| Formula | Space group | System | Functional | Intraband plasma energy ħω_p [eV] |
|---|---|---|---|---|
| Sc3Sb2 | P4/nmm | wavelength: 633, thickness: 10 | r²SCAN+rVV10, from the optical spectrum | 2.63 |